Simulation summary

We ran SevenNet-0 (machine-learned potential) on HfTaO4 [P4/mmm, #123] and found that its Hill-averaged shear modulus GH is 85.64 GPa, its isotropic Young's modulus in the Voigt–Reuss–Hill (VRH) scheme is 231.1 GPa, its elastic stiffness c11 is 366.6 GPa, its elastic stiffness c12 is 261.6 GPa, its elastic stiffness c13 is 146.8 GPa and its elastic stiffness c33 is 458.6 GPa.
When LiBiO3 [R-3c] is calculated with DFT-LDA, the Hill-averaged shear modulus GH is 60.59 GPa, the isotropic Young's modulus in the Voigt–Reuss–Hill (VRH) scheme is 155.1 GPa, the elastic stiffness c11 is 206.9 GPa, the elastic stiffness c12 is 84.32 GPa and the elastic stiffness c13 is 81.89 GPa.
When HfWCSi [R3m, #160] is calculated with PET-OMat-S (machine-learned potential), the Hill-averaged shear modulus GH is 36.70 GPa, the isotropic Young's modulus in the Voigt–Reuss–Hill (VRH) scheme is 103.4 GPa, the elastic stiffness c11 is 259.7 GPa, the elastic stiffness c12 is 139.3 GPa, the elastic stiffness c13 is 154.4 GPa and the elastic stiffness c33 is 280.6 GPa.
We ran PET-OMat-S (machine-learned potential) on Sr2MoCrO6 [P4/mmm, #123] (remark: not the ground state) and found that its Hill-averaged shear modulus GH is 87.89 GPa, its isotropic Young's modulus in the Voigt–Reuss–Hill (VRH) scheme is 221.0 GPa, its elastic stiffness c11 is 290.7 GPa, its elastic stiffness c12 is 72.10 GPa, its elastic stiffness c13 is 88.33 GPa and its elastic stiffness c33 is 288.5 GPa.
We ran PET-OMat-S (machine-learned potential) on ordered NiGe0.25Si0.75 [Pm, #6] and found that its Hill-averaged shear modulus GH is 57.56 GPa, its isotropic Young's modulus in the Voigt–Reuss–Hill (VRH) scheme is 153.7 GPa, its VRH Poisson's ratio is 0.335, its polycrystalline P-wave velocity is 5.976 km s⁻¹, its transverse wave speed cT in a polycrystalline solid is 2.975 km s⁻¹ and its elastic-constant Debye temperature TD is 428.2 K.
When ordered Sc0.5Ga0.5N [P4/mmm, #123] is calculated with PW91, the Hill-averaged shear modulus GH is 137.1 GPa, the isotropic Young's modulus in the Voigt–Reuss–Hill (VRH) scheme is 334.1 GPa, the elastic stiffness c11 is 412.6 GPa, the elastic stiffness c12 is 63.90 GPa, the elastic stiffness c13 is 126.0 GPa and the elastic stiffness c33 is 323.7 GPa.
When SiGe3S8 [C2] is calculated with SevenNet-l3i5 (machine-learned potential), the Hill-averaged shear modulus GH is 14.59 GPa, the isotropic Young's modulus in the Voigt–Reuss–Hill (VRH) scheme is 34.65 GPa, the VRH Poisson's ratio is 0.188, the polycrystalline P-wave velocity is 3.646 km s⁻¹, the transverse wave speed cT in a polycrystalline solid is 2.261 km s⁻¹ and the elastic-constant Debye temperature TD is 256.0 K.
When Cu2ZnSnS3Se [C2, #5] is calculated with SevenNet-l3i5+D3(BJ) (machine-learned potential), the Hill-averaged shear modulus GH is 20.61 GPa, the isotropic Young's modulus in the Voigt–Reuss–Hill (VRH) scheme is 56.38 GPa, the maximum zone-centre vibrational frequency of the computational cell is 324.7 cm^-1, the energy per atom referenced to the P1-ordered phase with 50% unlike pairs is 0.649 meV/atom, the VRH Poisson's ratio is 0.368 and the polycrystalline P-wave velocity is 4.457 km s⁻¹.
When CdSc2O4 [Fd-3m, #227] (on the lattice of CdIn2O4) is calculated with SevenNet-0+D3(BJ) (machine-learned potential), the Hill-averaged shear modulus GH is 52.41 GPa, the isotropic Young's modulus in the Voigt–Reuss–Hill (VRH) scheme is 134.3 GPa, the elastic stiffness c11 is 153.3 GPa, the elastic stiffness c12 is 76.58 GPa, the elastic stiffness c44 is 64.60 GPa and the VRH Poisson's ratio is 0.281.
When orthorhombic InS [Pnnm] is calculated with DFT-LDA, the Hill-averaged shear modulus GH is 22.38 GPa, the isotropic Young's modulus in the Voigt–Reuss–Hill (VRH) scheme is 56.33 GPa, the VRH Poisson's ratio is 0.259, the polycrystalline P-wave velocity is 3.556 km s⁻¹ and the transverse wave speed cT in a polycrystalline solid is 2.029 km s⁻¹.
We ran PET-OMat-S (machine-learned potential) on InGaAlP3 [Imm2] and found that its Hill-averaged shear modulus GH is 40.70 GPa, its isotropic Young's modulus in the Voigt–Reuss–Hill (VRH) scheme is 102.7 GPa, its VRH Poisson's ratio is 0.262, its empirical-model Hv is 6.146 GPa, its polycrystalline P-wave velocity is 5.813 km s⁻¹ and its transverse wave speed cT in a polycrystalline solid is 3.303 km s⁻¹.
We ran PET-MAD-S 1.6 (machine-learned potential) on In4Ga2P3As3 [Cm, #8] and found that its Hill-averaged shear modulus GH is 33.31 GPa, its isotropic Young's modulus in the Voigt–Reuss–Hill (VRH) scheme is 84.94 GPa, its VRH Poisson's ratio is 0.275, its empirical-model Hv is 5.030 GPa, its polycrystalline P-wave velocity is 4.612 km s⁻¹ and its transverse wave speed cT in a polycrystalline solid is 2.569 km s⁻¹.